{"compound": "(001)-oriented B2C2Mg surface", "space_group": "I4/mcm, no. 140", "method": "r²SCAN", "E_vac − E_VBM [eV]": 3.0}
{"compound": "(112)-oriented CdSe2Zn surface", "space_group": "P-4m2, no. 115", "method": "r2SCAN+rVV10", "E_vac − E_VBM [eV]": 6.0}